Simulation summary

| formula | space group | theory | remark | energy of formation [eV/atom] |
|---|---|---|---|---|
| tetragonal Ga2Re2YC | P4/mmm | DFT-PBEsol | - | -0.30 |
| NbZn2 | P6/mmm | DFT (r2SCAN) | - | -0.08 |
| monoclinic In2TlKCl4 | P2/m | DFT (LDA) | doubtful: it includes the strain energy of another functional's geometry | -1.18 |
| tetragonal AuRh3Ta4 | I4/mmm | SCAN | doubtful: it includes the strain energy of another functional's geometry | -0.45 |
| orthorhombic PdOsLa2 | Amm2 | DFT (r2SCAN) | - | -0.35 |
| monoclinic ScLu3C2F4 | Cm | HSE06+D3(BJ) | - | -2.56 |
| tetragonal BeCdSe2 | I-42d | DFT (LDA) | - | -0.65 |
| monoclinic Al2Li2SeTe3 | C2 | hybrid DFT (HSE06) | - | -0.95 |
| tetragonal AlGaAg2O4 | I-4 | hybrid DFT (HSE06) | - | -1.61 |
| hexagonal Ru6ZrP4 | P-6m2 | DFT-PBEsol | - | -0.80 |
| V2CSn MAX phase | - | DFT (r2SCAN) | - | -0.41 |
| monoclinic AuAg2Pd6Lu3 | C2/m | AM05 | doubtful: it includes the strain energy of another functional's geometry | -0.76 |
| trigonal Pt2ZrLaGe2 | P-3m1 | rev-vdW-DF2 | - | -1.04 |
| tetragonal AuIn4Sb5 | I-4 | hybrid DFT (HSE06) | - | -0.09 |
| tetragonal ZnPtY2 | P4/mmm | rMS-RPBEl | - | -0.81 |
| LaYInZn | F-43m | RPA@r²SCAN | - | -0.44 |